Calculated properties

At the DFT (r2SCAN) level, Sc2TeSe in R-3m shows an average volume per atom of 22.8 A^3/atom.
At the vdW-DF3-opt1 level, a (110)-oriented fluorite-type PtSn2 surface (slab thickness = 9.1 Å) (remark: doubtful: it includes the strain energy of another functional's geometry) shows an E_surf of 0.75 J/m².
According to mBEEF, FrHPo in Amm2 (remark: doubtful: it includes the strain energy of another functional's geometry) has a ΔH_f of -0.53 eV/atom.
According to DFT (r2SCAN), a (11-20)-oriented Co4Pd2Ni surface in R3m, No. 160 (slab thickness = 5.1 Å) has an E_surf of 1.93 J/m².
At the TASK level, a sheet of H2P2ZrO6 in P-3 (1 layer) shows an average electron effective mass of 1.45 m_0.
At the hybrid DFT (HSE06) level, a neutral O vacancy (4-fold site) in ZnTiO3 in P-1 (30-atom cell, from the pure elements) shows a formation energy of 4.87 eV.
At the SOGGA level, Cu2ZnCl4 in I-42m (remark: doubtful: it includes the strain energy of another functional's geometry) shows a ΔH_f of -0.68 eV/atom.
According to r2SCAN+rVV10+SOC, ZrPtSe4 in C2/m, No. 12 (remark: doubtful: it includes the strain energy of another functional's geometry) has a ΔH_f of -0.96 eV/atom.
According to HSE06+D3, an isolated sheet of aluminum chloride (AlCl3) in R-3, No. 148 (1-layer slab) has a cleavage energy of 0.14 J/m².
According to DFT (PBEsol), a neutral C interstitial in La3SnO2 in I4/mmm (30-atom cell, from the pure elements) has a formation energy of 1.56 eV.
At the DFT (LDA) level, As substituting for Sb (3-fold site) in KV3Sb5 in P6/mmm (1 in 15) shows a near-Fermi-level density of states (DOS, window half-width ≈ 0.4 eV) of 0.612 states/eV per atom.
At the DFT (LDA) level, B4PAsSb2 in R3m, No. 160 shows a calculated bandgap energy of 0.59 eV.
At the hybrid DFT (HSE06) level, CaNiIn2 in Cmcm, No. 63 shows a calculated bandgap energy of 0.00 eV.
According to PBEsol+DMFT, the point defect Mg_Ag in AgNiTe2 in R-3m, No. 166 (1 out of 7) has a largest long-lived d-shell local moment in the paramagnetic state of 0.167 μB and a maximum equal-time d-shell moment of 1.014 μB.
At the hybrid DFT (HSE06) level, a neutral O interstitial in Ga6N5Sb in Pm (24-atom cell) shows a near-Fermi-level density of states (DOS, window half-width ≈ 0.4 eV) of 0.075 states/eV per atom.
At the DFT (LDA) level, the (100) surface of TaNb2Ru5 in Pbam (8.1 Å film) shows a vacuum work function of 4.13 eV.
At the DFT (LDA) level, K2CuIrH6 in P-3m1 shows a bulk modulus of 31 GPa.
According to DFT (r2SCAN), the point defect Lu_Ca in powellite (calcium molybdate) (with 25% lutetium) has an a of 5.185 Å, a lattice constant c of 11.23 Å, an average nearest-neighbor distance at the 8-coordinate dopant site of 2.335 Å and a per-atom volume change ΔV/V_0 of -2.849 %.
According to DFT (r2SCAN), the (110) surface of Fe3CoPt4 in P4/mmm (3.8 Å film) has an average nearest-neighbor distance of 2.603 Å, a slab thickness d between the centres of the outermost atoms of 1.965 Å and a separation of the closest pair of atoms of 2.543 Å.
At the DFT (r2SCAN) level, the point defect V_Cs⁰ in CsRbTe in F-43m, No. 216 (24-atom simulation cell) shows a net spin magnetization integrated over the cell of 1 μB and a max. atomic spin moment m_s of 0.141 μB.
According to r2SCAN+rVV10, the point defect Cu_Ru in Ta2CrRu in Fm-3m, No. 225 (1 out of 8) has a substitution energy of 1.63 eV.
At the SCAN+rVV10 level, a (001)-oriented SrSnF6 surface in Fm-3m, No. 225 (slab thickness = 8.7 Å) (remark: doubtful: it includes the strain energy of another functional's geometry) shows an E_surf of 0.34 J/m².
At the DFT (r2SCAN) level, a neutral K vacancy in K2AgCoH6 in P-3m1 (30-atom cell) shows a net spin magnetization integrated over the cell of 1 μB and a max. atomic spin moment m_s of 0.316 μB.
At the SevenNet-l3i5 (machine-learned potential) level, NaAcPb2Se4 in I-4m2, No. 119 shows a polycrystalline shear modulus in the Voigt-Reuss-Hill approximation of 20.33 GPa, an E_VRH of 52.02 GPa, an elastic modulus C11 of 90.67 GPa, an elastic modulus C12 of 13.63 GPa, an elastic modulus C13 of 13.83 GPa and an elastic modulus C33 of 89.42 GPa.